| Compound | Space group | Case | Functional | Remark | Result |
|---|---|---|---|---|---|
| BeAl2SiN4 | I-42m | - | rMGGAC | doubtful | hole effective mass (harmonic mean over directions) 0.744 m_0 |
| RuTi5 | Cmmm, No. 65 | - | GGA-PBEsol | without LO-TO splitting | highest Γ-point phonon frequency 270 cm-1 |
| In3PtLa | Fmm2, No. 42 | - | PBEsol+SOC | - | electronic density of states near the Fermi level (within about 0.4 eV) 0.489 states/eV per atom |
| L12 CrPt3 | Pm-3m | +2.25% biaxial strain in the (110) plane | GGA-PBEsol | without LO-TO splitting | highest Γ-point phonon frequency 206 cm-1 |